Computed values

gas-phase protonolysis Al(CH3CH(CH3)O)(CH3)2 + CH3OH → Al(CH3CH(CH3)O)(CH3O)(CH3) + CH4
functional: PW6B95-D3(BJ)//ωB97X-D3(BJ)
remark: the same calculation in ωB97M-V missed its lab check on activation energies
enthalpy barrier at 298 K with respect to the free reactants on the singlet potential energy surface: -13.6 kJ mol⁻¹

4H-SiC, C self-interstitial complexed with substitutional Mg on the Si site, 4H polytype, charge -1, spin 1/2, on the quasi-cubic site of Si, about Cs symmetry, nucleus: Si with 4 C at 1.82 to 1.91 Å, 3.28 Å from the atom with the most spin, mean of 2 alike
functional: DD-PBE0 on HSE06 geometries
∫(ρ↑ − ρ↓) dV over the atom's Voronoi cell: 0.006 electrons

H2O2 on clean GaN(10-10), coverage 1.01 per nm², reacted: split into O2H (on Ga) and H (on N), 1 O-H bond opened
functional: RPBE-D3//r2SCAN+rVV10
remark: not checked against measurements; other products may be lower
reactive adsorption energy relative to the gas-phase molecule (negative = exothermic): -2.54 eV

pristine α-Al2O3(1-102), ordered monolayer of C6H6O (R-OH → RO* + H*, R = phenyl, H* on a surface anion), 4.11 molecules/nm², 2 per cell
functional: BEEF-vdW on rev-vdW-DF2 geometries
remark: not checked against measurements
SAM formation energy per molecule vs the unfunctionalized surface and gas-phase precursor (negative if exothermic): -1.65 eV

bare Ni(111), ordered monolayer of the carboxylic acid C11H5F17O2 (R-COOH → RCOO* + ½ H2, R = 1H,1H,2H,2H-perfluorodecyl)
functional: r2SCAN+rVV10 on rev-vdW-DF2 geometries
remark: this kind of calculation missed its lab check
optimal packing density among 2.4, 2.75 and 3.21 (lowest energy per molecule): 3.21 molecules/nm²

(001)-oriented freestanding β-Ga2O3 (C2/m) film 6 cation layers thick, 12.2 × 3.0 × 5.8 Å cell setting, -2% equibiaxial strain, adsorbate-free
functional: one-shot HSE06 on r2SCAN+rVV10 orbitals and geometries
remark: not checked against measurements; the k-mesh can miss a band edge
ionization energy averaged over both surfaces: 9.34 eV
electron affinity averaged over both surfaces: 6.17 eV
theoretical energy gap (counting any surface states): 3.17 eV

cubic In2O3, substitutional Mg on the In site complexed with substitutional Hf on the In site, charge +1, spin 1/2, on the In site with 6 O at a mean 2.18 Å and the In site with 6 O at a mean 2.19 Å, about C1 symmetry, nucleus: Hf with 6 O at 2.04 to 2.18 Å, part of the defect, 4.98 Å from the atom with the most spin
functional: HSE
remark: the isotropic part lacks core polarization
isotropic hyperfine coupling constant of ¹⁷⁷Hf: -0.04 MHz
axial part (A∥ − A_iso)/2 of the ¹⁷⁷Hf hyperfine tensor: 0.07 MHz

gaseous SrS, name: strontium monosulfide
functional: G0W0@ωB97X-D3(BJ)//ωB97X-D3(BJ)
ionisation energy of occupied level 1, counted from the highest, degenerate levels grouped: 6.2 eV

Al(CH3CH(CH2)CH3)3Cl adsorbed on Al-terminated NiAl(100)
functional: rev-vdW-DF2
q_Bader(ads): -1.07 e
ΔΦ upon adsorption (1 adsorbate per 1.49 nm²): -0.18 eV
highest harmonic wavenumber of the adsorbate: 3006 cm-1

amorphous oxide with a metal composition of In:Ga:Zn = 4:1:1, Ga atom (bonded to 4 O at 1.80 to 1.96 Å), non-defective cell, melt-quench realization 6
functional: LAK on r2SCAN geometries
remark: such values missed their lab check; a learned potential made the glass
quadrupole interaction constant C_Q of the ⁷¹Ga nucleus: 27.9 MHz

In-Ga-O in the amorphous phase (In:Ga at. ratio 1:5), O atom (bonded to 3 Ga; 2.93 Å from the defect) at an O vacancy (charge +2; the missing O was bonded to 3 Ga; nearest metals Ga at 2.2 Å, Ga at 2.3 Å, Ga at 2.3 Å, Ga at 3.4 Å and In at 3.4 Å)
functional: r²SCAN
remark: such values missed their lab check; a learned potential made the glass
C_Q(¹⁷O): 3.60 MHz
EFG tensor asymmetry: 0.51

SiO2(101) (α-cristobalite, 4.9 single silanols/nm²), band of the O-H stretch of weakly hydrogen-bonded OH bonded to Si (the lower in wavenumber of 2 such; 2 modes per cell) at the reacting site before the step O-H* + HfBr4 → O-HfBr3* + HBr, cell area 1.6 nm²
functional: r2SCAN+rVV10
remark: such values missed their lab check in r2SCAN+rVV10; rough for a hydrogen-bonded group
fundamental frequency in the Morse oscillator model: 3499 cm-1